Simulation summary

Q: What does r²SCAN+rVV10 give for the reaction Ti(NMe2)4 → C8H23N4Ti* + H* (by C-H scission; Ti(NMe2)4 = tetrakis(dimethylamido)titanium) at a full inhibitor layer of butanethiol (bound by BuSH → C4H9S* + ½ H2; 5.7 per nm²), less one molecule per cell, on Ru (0001), bare (lateral cell area: 1.57 nm²) (remark: not checked against measurements; an unconfirmed saddle)?
A: The apparent activation energy relative to the separated reactants is 1.56 eV, the ΔE‡ (from the adsorbed state) is 2.20 eV and the shift of the transition-state energy by the inhibitor, inhibited less uninhibited surface, each at its best site is 4.91 eV.

Q: What does r²SCAN+rVV10 give for the reaction HfCl4 → HfCl3* + Cl* at a full inhibitor layer of (dimethylamino)trimethylsilane (bound by SiMe3(NMe2) + H* → SiC3H9* + C2H7N; 2.5 per nm²), less one molecule per cell, on amorphous-like RuO$_2$ layer on Ru(0001) with 3.8 surface OH per nm² (modelling Ru's native oxide) (lateral cell area: 1.57 nm²) (remark: not checked against measurements; one patch of a glass that a learned potential made)?
A: The apparent activation energy relative to the separated reactants is -0.97 eV, the ΔE‡ (from the adsorbed state) is 1.52 eV, the shift of the transition-state energy by the inhibitor, inhibited less uninhibited surface, each at its best site is 1.23 eV and the ΔE, separated reactants → adsorbed products is -2.07 eV.

Q: What does optB88-vdW//r²SCAN+rVV10 give for the reaction Hf(NEtMe)4 → Hf(NEtMe)3* + NEtMe* (Hf(NEtMe)4 = tetrakis(ethylmethylamido)hafnium) at a full inhibitor layer of butylphosphonic acid (bound by BuPO3H2 → PC4H10O3* + ½ H2; 5.4 per nm²), less one molecule per cell, on Cu (111), bare (lateral cell area: 1.48 nm²) (remark: not checked against measurements; a surface atom is drawn up, over an unknown barrier; from a constrained structure, not a true saddle; the inhibitors move aside, over an unknown barrier; the reference layer relaxed to a lower form)?
A: The apparent activation energy relative to the separated reactants is 2.55 eV, the ΔE‡ (from the adsorbed state) is 3.41 eV and the shift of the transition-state energy by the inhibitor, inhibited less uninhibited surface, each at its best site is 3.65 eV.

Q: What does HSE06-D3(BJ)//r²SCAN+rVV10 give for the reaction O-[C3H9Si]* + Hf(NMe2)4 → O-Hf(NMe2)3* + [C3H9Si]NMe2 (Hf(NMe2)4 = tetrakis(dimethylamido)hafnium) at a full inhibitor layer of (dimethylamino)trimethylsilane (bound by SiMe3(NMe2) + H* → SiC3H9* + C2H7N; 2.7 per nm²) on amorphous MoO$_3$ with an OH density of 4.1 nm⁻², as a model of native Mo oxide (lateral cell area: 1.46 nm²) (remark: not checked against measurements; a structure isn't fully relaxed; from a constrained structure, not a true saddle; one patch of a glass that a learned potential made)?
A: The apparent activation energy relative to the separated reactants is 1.62 eV and the ΔE‡ (from the adsorbed state) is 2.50 eV.

Q: What does optB88-vdW//r²SCAN+rVV10 give for the reaction TiCl4 → TiCl4* (between the inhibitors) at a full inhibitor layer of acetylacetone (enol) (bound by Hacac → C5H7O2* + ½ H2; 3.4 per nm²), less one molecule per cell, on bare TiN(100) (1.78 nm² cell) (remark: not checked against measurements; the top may be a constrained point on the way into the layer)?
A: The apparent activation energy relative to the separated reactants is -0.84 eV.

Task: estimate the rev-vdW-DF2//r²SCAN+rVV10 result for the reaction [CH3O3S]* + HfCl4 → Cl* + [CH3O3S]HfCl3 at a full inhibitor layer of methanesulfonic acid (bound by MeSO3H + OH* → CH3SO3* + H2O; 3.4 per nm²), less one molecule per cell, on amorphous SiO2 with 4.1 OH per nm² (1.45 nm² cell) (remark: not checked against measurements; an unconfirmed saddle; one patch of a glass that a learned potential made; the slab has a lower form).
Answer: apparent activation energy relative to the separated reactants 0.07 eV and ΔE‡ (from the adsorbed state) 0.97 eV

Q: What does optB88-vdW//r²SCAN+rVV10 give for the reaction O-[C3H9Si]* + HfCl4 → O-HfCl3* + [C3H9Si]Cl at a full inhibitor layer of (dimethylamino)trimethylsilane (bound by SiMe3(NMe2) + H* → SiC3H9* + C2H7N; 2.5 per nm²), less one molecule per cell, on amorphous HfO2 with 6.7 OH per nm² (1.19 nm² cell) (remark: not checked against measurements; one patch of a glass that a learned potential made)?
A: The apparent activation energy relative to the separated reactants is -0.12 eV, the ΔE‡ (from the adsorbed state) is 2.25 eV, the ΔE, separated reactants → adsorbed products is -1.25 eV and the ΔE$_r$ for non-interacting reactants going to non-interacting products is -0.41 eV.

Q: What does HSE06-D3(BJ)//r²SCAN+rVV10 give for the reaction [C4H7O2]* + MoCl5 → Cl* + [C4H7O2]MoCl4* at a full inhibitor layer of butanoic acid (bound by nPrCOOH + OH* → C4H7O2* + H2O; 4.5 per nm²) on amorphous Al2O3 with 7.2 OH per nm² (1.11 nm² cell) (remark: not checked against measurements; from a constrained structure, not a true saddle; one patch of a glass that a learned potential made; the constraint may raise the top; the slab has a lower form)?
A: The apparent activation energy relative to the separated reactants is 0.25 eV and the ΔE‡ (from the adsorbed state) is 0.83 eV.

Task: estimate the r²SCAN on r²SCAN+rVV10 geometries result for the reaction Si-C + HF → Si-F + H-C of one molecule with one Si-C bond in amorphous hydrogenated silicon carbonitride (a-SiCN:H) containing 21 at.% hydrogen (Si$_{46}$N$_{32}$C$_{26}$H$_{28}$ model) (one bond chosen for product stability, 1.91 Å long, coordination 2 N + 2 C at the attacked Si and 1 H + 3 Si at the leaving C, angles to the bond at that C 84°, 114°, 122°) (remark: barely checked against measurements; the glass is a bond-switching model; this glass's gap and easiest reactions may be those of defects; probably about 0.2 eV too low, to judge by coupled cluster on molecules).
Answer: ΔE‡ (relative to the separated gas molecule and glass) 0.82 eV and barrier to reaction from the molecule's energetically most favourable state beside the bond 1.36 eV

Q: What does r²SCAN+rVV10 give for the reaction O-H* + MoO2Cl2 → O-MoO2Cl* + HCl at a full inhibitor layer of (dimethylamino)trimethylsilane (bound by SiMe3(NMe2) + H* → SiC3H9* + C2H7N; 3.4 per nm²), less one molecule per cell, on Si(100)-(2×1), with one OH and one H on each dimer, and every OH on the same side of the row (1.18 nm² cell) (remark: not checked against measurements; an unconfirmed saddle)?
A: The apparent activation energy relative to the separated reactants is 0.07 eV, the ΔE‡ (from the adsorbed state) is 0.89 eV and the shift of the transition-state energy by the inhibitor, inhibited less uninhibited surface, each at its best site is 0.31 eV.

Q: What does optB88-vdW//r²SCAN+rVV10 give for the reaction [C4H7O]* + Mo(NtBu)2(NMe2)2 → NMe2* + [C4H7O]Mo(NtBu)2(NMe2)* (Mo(NtBu)2(NMe2)2 = bis(tert-butylimido)bis(dimethylamido)molybdenum) at a full inhibitor layer of butanal (bound by butanal → C4H7O* + ½ H2; 5.9 per nm²) on Mo (110), bare (lateral cell area: 1.54 nm²) (remark: not checked against measurements; a structure isn't fully relaxed; from a constrained structure, not a true saddle)?
A: The apparent activation energy relative to the separated reactants is 4.99 eV and the ΔE‡ (from the adsorbed state) is 5.93 eV.

Q: What does r²SCAN on r²SCAN+rVV10 geometries give for the reaction Si-N + CH3OH → Si-OCH3 + H-N of one molecule with one Si-N bond in hydrogenated amorphous silicon carbonitride (SiCN:H) with 39% H (modelled as Si36N22C28H54) (mean over 3 typical bonds) (remark: barely checked against measurements; the glass is a bond-switching model; probably about 0.2 eV too low, to judge by coupled cluster on molecules; at some sites the attacked bond doesn't fully break)?
A: The ΔE‡ (relative to the separated gas molecule and glass) is 2.21 eV and the barrier to reaction from the molecule's energetically most favourable state beside the bond is 2.44 eV.